DFT results

the H2O* + Cl* → HCl* + OH* step on the (001) facet of the η2 phase of CuAl with Al/Cu termination, Miller indices referred to axes b < c < a was studied in harmonic transition-state theory on r²SCAN+rVV10//rev-vdW-DF2 (remark: the same calculation in rev-vdW-DF2 missed its lab check on barriers; a lower minimum lies just before the saddle), where its log10(kf/s⁻¹) at 200 °C, per site at unit coverages equals 3.3, its log10(kf/s⁻¹) at 300 °C, per site at unit coverages equals 5.2 and its log10(kf/s⁻¹) at 400 °C, per site at unit coverages equals 6.6.
A Ga atom (bonded to 5 O; to 4 O without the defect; 2.94 Å from the defect) at an O vacancy (charge +2; the missing O was bonded to 3 Ga; nearest metals Ga at 2.4 Å, Ga at 2.8 Å, Ga at 2.9 Å, Ga at 3.2 Å and Ga at 3.3 Å) in amorphous In-Ga-Zn oxide (In:Ga:Zn = 1:4:1) was studied in LAK on r²SCAN geometries (remark: such values missed their lab check; a learned potential made the glass; includes a lasting rearrangement of the glass), where its ⁷¹Ga quadrupolar coupling constant C_Q equals -32.3 MHz.
Within PBEsol ΔSCF on r²SCAN+rVV10 geometries, a Cl atom (in Cl3Si; bonded to Si) of reacted SiCl4 (split into Cl3Si (on Cu) and Cl (on Cu)) on bare Cu(100) surface (coverage 0.99 per nm²) (remark: not checked against measurements; other products may be lower) is found to have a Cl 2p3/2 binding energy shift relative to Cl bonded to Si in gas-phase SiCl4 (work function of the adsorbate-free surface added) of -2.82 eV.
planar-constrained hexagonal h-AlN with 16.7% of the cations replaced by Mg and 16.7% by Hf (clamped to the wurtzite phase's (0001) plane at -1% biaxial strain, one quasi-random Al32Mg8Hf8N48 cell) was studied in r²SCAN+rVV10 (remark: the same calculation in HSE06 missed its lab check), where its calculated band-gap energy (counting any defect levels) equals 1.2 eV.
Within hybrid DFT (HSE06), the vacancy-C pair (VO–CO) in monoclinic HfO2 (on the O site with 4 Hf neighbours at a mean 2.20 Å and the O site with 3 Hf neighbours at a mean 2.08 Å, net spin 0 μB at charge +2 and 1 μB at charge +1, in a metastable form at charge +2) (remark: one charge is never the lowest (negative U)) is found to have a total mass-weighted distortion ΔQ (+2/+1) of 5.86 amu^½ Å and a maximum atomic displacement between charge states +2 and +1 of 0.66 Å.
the reaction Rh(acac)(cod)* + O* → Rh(cyclo[CH2CH2CHCHCH2CHCHCH])(acac)* + OH* on Rh(100) (acac: acetylacetonate, cod: 1,5-cyclooctadiene) was studied in optB88-vdW//rev-vdW-DF2 (remark: this method puts whole depositions too far uphill), where its energy of reaction with all species adsorbed separately equals -0.18 eV.
Within DFT (PBEsol), the band of the bend of OH bonded to Si (mixed with the Si-O stretch of OH bonded to Si; the higher in wavenumber of 2 such; one mode per cell) at the reacting site after the step Hf-O-H* + SiCl4 → Hf-O-SiCl3* + HCl (earlier: HfCl4 binds at O-H and loses Cl as HCl, then H2O replaces the grafted group's Cl with OH, releasing HCl (three times)) on α-cristobalite SiO2(101) with 4.9 single silanols per nm² (1.6 nm² cell) (remark: such values missed their lab check in r2SCAN+rVV10; another conformer than in r2SCAN+rVV10; the product may have lower forms) is found to have a band position (harmonic approximation) of 1066 cm-1.
The etch step *Al + *NH2 + HCl(g) → *Al-Cl + NH3(g) (HCl turning NH2 into NH3; once the site has reacted with 1 HCl) on AlN(10-10) passivated with a single OH on every outermost Al and a single H on every outermost N (0.93 nm² cell) was studied in RPBE//r²SCAN+rVV10 (remark: not checked against measurements; a barrierless path may exist; includes the relief of any strain from the step before; the path doesn't form the gaseous product; the surface is metastable, as it has a lower form), where its energy barrier from the adsorbed reactants to the transition state equals 3.30 eV and its saddle-point energy relative to the separated-reactant asymptote equals 3.29 eV.
2H-WSe2 (P63/mmc) substitutionally doped with ruthenium to 6.7×10²⁰ cm⁻³ (4.17% of the tungsten sites) (bulk layered crystal, periodic array of neutral dopants, at the undoped r2SCAN+rVV10 lattice, site symmetry mm2, no spin-orbit coupling) was studied in r²SCAN on r²SCAN+rVV10 geometries (remark: not checked against measurements; another form is close in energy, and other methods may prefer it), where its doping-induced valence band edge shift (aligned at the host cores) equals -0.103 eV, its remaining spectral weight at the top of the valence band equals 82 %, its ruthenium character of the valence band edge equals 5.0 %, its energy shift of the bottom of the conduction band on doping, with the cores of the host atoms lined up equals -0.065 eV, its fraction of spectral weight preserved at the conduction band edge equals 81 % and its CBM weight on Ru equals 6.7 %.
HfI4 adsorbed at the bare (-111) face of monoclinic ZrO2 (coverage 0.75 per nm², intact) was studied in ωB97M-V//r²SCAN+rVV10 (remark: not checked against measurements), where its electronic adsorption energy ΔE_ads, exothermic negative equals -4.27 eV.
S diffusion along the coincidence interface of Cu(111) with two sheets of 2H-MoS2 (matched at 19:12 surface cells, rotated by 6.6°, MoS2 strained by -0.2% and -0.2%) was studied in rev-vdW-DF2 (remark: the same calculation in r2SCAN missed its lab check; an idealized interface), where its energy of substitutional S relative to the lowest-energy S configuration there equals 0.00 eV and its energy of the S_Cu–v_Cu pair above the most favourable S configuration there equals 0.18 eV.
the gas-phase protolysis TaH3Cp2 + HCl → TaH3CpCl + CpH was studied in ωB97X-D3(BJ), where its length of the newly formed Ta–Cl bond in the first product equals 2.30 Å, its Mayer bond order of the first product's new tantalum–chlorine bond equals 1.10, its q_Ta (Hirshfeld, product 1) equals 0.38 e, its H-C distance (new bond, second product) equals 1.11 Å and its Mayer bond order between the newly bonded H and C atoms in the second product equals 0.92.
Interstitial N (N_i) in zinc blende AsGa (charge +1, Cs symmetry, local vibrational mode: the 2nd highest of 3) was studied in RPBE at r²SCAN's lattice (remark: the structure may be metastable in r2SCAN), where its harmonic wavenumber for a supercell of 64 lattice sites with single-k-point sampling equals 610 cm-1.
A Zn atom (bonded to 4 O; 2.87 Å from the defect) at two interstitial H from a split H2 (charge 0; as one H on metal and a hydroxyl; the metals nearest to either H are Zn at 1.6 Å, Zn at 1.7 Å, Zn at 2.5 Å, Zn at 2.5 Å and In at 2.7 Å) in amorphous In-Zn oxide (In:Zn = 1:3) was studied in LAK on r²SCAN geometries (remark: such values missed their lab check; a learned potential made the glass; includes a lasting rearrangement of the glass), where its electric quadrupole interaction constant C_Q(⁶⁷Zn) equals 23.5 MHz.
The S-Li pair (SO–LiGa) in β-Ga2O3 (charge +2, on the Ga site with 6 O at 1.94 to 2.07 Å and the O site with 4 Ga at 1.87 to 2.07 Å, atom: O with 1 S at 1.60 Å and 1 Ga at 1.92 Å, 1.6 Å from the defect) was studied in PBEsol ΔSCF on r²SCAN geometries (remark: such values missed their lab check), where its oxygen 1s core-electron binding energy minus its value at the same site in the defect-free lattice equals 2.40 eV and its O 1s BE shift referenced to the mean over O sites in the pristine host equals 2.18 eV.
Within DD-r²SCAN, an Ag-on-In substitution (AgIn) in bixbyite In2O3 (on the In site with 6 O neighbours at a mean 2.18 Å, net spin 0 μB at charge +2 and 1 μB at charge +1) (remark: a lower electronic state was found; such barriers missed their lab check, and real ones can be far lower) is found to have a Marcus barrier for conduction-band electron capture by the +2 charge state of 0.77 eV.
Within DFT (r2SCAN), In-site-doped InAs (F-43m) with 2.8×10²⁰ Al atoms per cm³ (1.56% of that sublattice) (periodic array of neutral dopants, at the undoped r2SCAN+rVV10 lattice) (remark: not checked against measurements) is found to have a mean normal strain (εxx + εyy + εzz)/3 on freeing the cell of -0.115 %, a (Δa/a)/N_dopant of -4.14 Å^3 and a calculated lattice-strain contribution to the doping-induced band gap change of 0.019 eV.
Within DFT (r2SCAN), interstitial F at the coincidence interface of tetragonal MoSi2(110) with TiN(001) (one solute atom per 1.06 nm², matched at 6:12 surface cells, rotated by 1.7°, TiN strained by 2.7% and -3.8%) (remark: this method missed its lab check; an idealized interface, with no sites tried inside the TiN) is found to have a Rice-Wang change in work of separation per solute atom, solute on the TiN fracture surface (negative if embrittling) of -2.88 eV and a solute-induced change in the work of separation per unit area, with the solute left on the TiN fracture surface of -0.43 J/m^2.
an extra Ir atom in organosilicate glass (SiCOH) with one methyl group to each Si (charge +1, mean over cells) was studied in DFT (r2SCAN) (remark: not checked against measurements; the glass is a bond-switching model; a saddle is unconfirmed; a lower path may be missing), where its overall barrier to travel 10 Å from the most stable position equals 2.64 eV.
Within DFT (r2SCAN), an As-on-Sn substitution (AsSn) in O4SnZn2 (#91) is found to have a number of unpaired electrons per defect of charge +1 of 0.0 and a number of unpaired electrons per defect of charge 0 of 1.
cyclo-C(CH2CH3)(SiI2)CHCHCHCH adsorbed on the Co/Si-terminated CoSi2(110) surface was studied in rev-vdW-DF2 (remark: some starts fell apart, so it may be short-lived), where its longest silicon-iodine bond length in the adsorbate equals 2.65 Å.
the gas-phase reaction NiCl2 + PH3 → Ni(PH2)Cl + HCl was studied in ωB97X-D3(BJ), where its length of the newly formed Ni–P bond in the first product equals 2.14 Å, its Mayer bond order of the first product's new nickel–phosphorus bond equals 1.20, its q_Ni (Hirshfeld, product 1) equals 0.27 e, its H-Cl distance (new bond, second product) equals 1.28 Å and its Mayer bond order between the newly bonded H and Cl atoms in the second product equals 0.99.
Within r²SCAN+rVV10//rev-vdW-DF2, the reaction Ni(tmeda)Cl* + Al(C2H5)3Cl* → Ni(tmeda)(C2H5)Cl* + Al(C2H5)2Cl* on Al-terminated NiAl(100) (tmeda: tetramethylethylenediamine) (remark: the same calculation in rev-vdW-DF2 missed its lab check; close to its periodic image, so may depend on the cell's size; a much lower path may exist; only an estimate, as no saddle converged; further bonds break past the saddle) is found to have an Ea relative to separately adsorbed reactants of 2.73 eV.
the wet-etch step in which HF in water breaks the Y-O bond of the Y2O3 cluster model YF2(H2O)-OY(OH)2(H2O) (3 further explicit waters, etchant at 1 mol/L, a path on which the metal first binds the new group) was studied in ωB97M-V/C-PCM//B3LYP-D4 (remark: this method missed its lab check; the change with temperature is unreliable; the metal has fewer neighbors than in many solids, so may react far more easily than its film; the metal may hold too few waters; ωB97M-V's barriers on metals are below measured ones; forms with a further bridge, which can be much lower, were left out), where its per-bond log10 TST rate (rate in s⁻¹) for 1 M etchant at T = 80 °C equals 4.3.